First-principles data

According to DFT-r2SCAN, monoclinic Cu₃In₃Ta₂S₈ (space group C2) has a mean electron effective mass of 2.70 m_e.